Ca₂AgNi₂As₃O₁₂ in C2/c was studied in r2SCAN+U, where its bulk modulus B0 equals 112 GPa.